First-principles data

formula & space group & functional & remark & net magnetic moment [μB/atom] \\
\hline
CaGdAgF6 & P-6 & r²SCAN & the magnetic order is undecided & 0.00 \\
cubic Rb2OsSbO6 & Fm-3m & r²SCAN & - & 0.00 \\
tetragonal scandium niobate (ScNbO4) & P-421m & r²SCAN & - & 0.00 \\
orthorhombic potassium silver copper oxide K2AgCuO4 & Immm & r²SCAN & - & 0.00 \\